Computed values

Formula, Symmetry, Case, Functional, Calculated band gap [eV], lab value
orthorhombic Cu₂SiS₃, Imm2, "(010) slab, d_slab = 10.8 Å", LDA, 0.40, bulk Cu2SiS3 (phase not stated): band gap 2.56 eV